Calculated properties

Calculations on the band of the skeletal bend at C bonded to O and W (mixed with the skeletal bend at W bonded to four C and four Ru; the lower in wavenumber of 2 such; 2 modes per cell) at the reacting site after the step W(CO)5* → W(CO)4* + CO* (earlier: W(CO)6 dissociates at its bond to CO) on clean Ru(0001) surface (1.0 nm² cell) with rev-vdW-DF2 (remark: not checked against measurements; the product may have lower forms) yield an out-of-plane IR intensity per cell of 0.0 km/mol.
With r²SCAN+rVV10, we obtain for the band of the umbrella of CH3 bonded to O (one mode per cell) at the reacting site after the step O-HfCl3* + MeOH → O-HfCl2(OMe)* + HCl (earlier: HfCl4 binds at O-H and loses Cl as HCl) on α-cristobalite SiO2(101) with a single-silanol density of 4.9 nm⁻² (1.6 nm² cell) (remark: not checked against measurements; the product may have lower forms) an out-of-plane IR intensity per cell of 0.1 km/mol.
Calculations on the band of the Si-H stretch of SiH bonded to three Si (one mode per cell) at the reacting site after the step N-H* + Hf(NEtMe)4 → N-Hf(NEtMe)3* + HNEtMe on (NH2 + H)/Si(100)-(2×1) with one pair on every dimer and all pairs oriented alike along the row (1.2 nm² cell) with PBEsol (remark: not checked against measurements; the product may have lower forms) yield an out-of-plane IR intensity per cell of 5.1 km/mol.
With r²SCAN+rVV10, we obtain for the band of the bend of OH bonded to two La (the highest in wavenumber of 3 such; one mode per cell) at the reacting site before the step O-H* + MoO2Cl2 → O-MoO2Cl* + HCl on hydroxylated h-La2O3(0001) slab carrying 10.0 OH groups per nm² (1.2 nm² cell) (remark: not checked against measurements; one of several forms of this termination) an out-of-plane IR intensity per cell of 2.0 km/mol.
With PBEsol, we obtain for the band of the symmetric N-H stretch of weakly hydrogen-bonded NH2 bonded to Ga and Hf (one mode per cell) at the reacting site after the step N-H* + HfCl4 → N-HfCl3* + HCl on saturated GaN(10-10) with one Ga–NH2 bond per topmost Ga and one N–H bond per topmost N (1.0 nm² cell) (remark: not checked against measurements; the product may have lower forms) an out-of-plane IR intensity per cell of 1.2 km/mol.
With rev-vdW-DF2, we obtain for the band of the bend of IrH bonded to 9 Ir (the higher in wavenumber of 2 such; one mode per cell) at the reacting site before the step Br* + H* → HBr (earlier: HBr dissociates at a bond to H) on clean Ir(111) surface (1.0 nm² cell) (remark: not checked against measurements) an out-of-plane IR intensity per cell of 0.2 km/mol.
Calculations on the band of the antisymmetric C-H stretch of CH3 bonded to N (the higher in wavenumber of 2 such; 3 modes per cell) at the reacting site after the step Ge-H* + Hf(NMe2)4 → Ge-Hf(NMe2)3* + HNMe2 on Ge(111), with one H on each top Ge atom (1.2 nm² cell) with r²SCAN+rVV10 (remark: not checked against measurements; the product may have lower forms) yield an out-of-plane IR intensity per cell of 0.9 km/mol.
Calculations on the band of the scissor of SH2 bonded to Zn (2 modes per cell) at the reacting site after the step S-H* + HfCl4 → S-HfCl3* + HCl on zincblende ZnS(110) surface with one H2S adsorbed per surface Zn atom and 1/3 of the molecules dissociated to SH + H (1.2 nm² cell) with rev-vdW-DF2 (remark: not checked against measurements; the product may have lower forms) yield an out-of-plane IR intensity per cell of 0.5 km/mol.
With PBEsol, we obtain for the band of the Si-N stretch of NH2 bonded to Si (mixed with the motion of the slab's own bonds; 5 modes per cell) at the reacting site before the step Ru(dmbd)(CO)3 → Ru(dmbd)(CO)2* + CO (dmbd = 2,3-dimethylbutadiene) on β-phase Si3N4 (0001) surface with areal densities of 6.0 NH2/nm² and 6.0 NH/nm² (1.5 nm² cell) (remark: not checked against measurements) an out-of-plane IR intensity per cell of 86 km/mol.
With r²SCAN+rVV10, we obtain for the band of the O-H stretch of hydrogen-bonded OH bonded to two Al (the lower in wavenumber of 2 such; one mode per cell) on a-Al2O3 (7.2 OH/nm²) (1.1 nm² cell) (remark: not checked against measurements; one small patch, and a learned potential made the glass) an out-of-plane IR intensity per cell of 51 km/mol.
With r²SCAN+rVV10, we obtain for the band of the antisymmetric deformation of CH3 bonded to Si (2 modes per cell) at the reacting site after the step SiMe3(NMe2) → SiMe3* + NMe2* on clean W(110) surface (1.1 nm² cell) (remark: not checked against measurements; the product may have lower forms) an out-of-plane IR intensity per cell of 0.3 km/mol.
With PBEsol, we obtain for the band of the rock of CH3 bonded to Ga (2 modes per cell) at the reacting site after the step AlMe2* → AlMe* + Me* (earlier: AlMe3 monomer dissociates at its bond to Me) on clean a-InGaZnO4 (1.2 nm² cell) (remark: not checked against measurements; one small patch, and a learned potential made the glass; the product may have lower forms; rough, from few k-points) a total in-plane IR intensity per cell (both components added) of 120 km/mol.